Compound  Symmetry  Case  Functional  Result
(001)-oriented tetragonal BaCu₂O₂ surface  I4₁/amd, No. 141  on: cation  DFT-r2SCAN  adsorption energy of CO on a metal or metalloid ion -0.54 eV
(001)-oriented triclinic Zr₁₁VO₂₄ surface  P1, No. 1  -  r2SCAN+U  adsorption energy of CO on a metal or metalloid ion -0.48 eV
(100)-oriented triclinic Cu₂Ti₈O₁₇ surface  P-1, No. 2  on: cation  r2SCAN+U  adsorption energy of CO on a metal or metalloid ion -1.24 eV; adsorption energy of H2O on a metal or metalloid ion -0.77 eV; adsorption energy of CO on a metal or metalloid ion less that of H2O -0.47 eV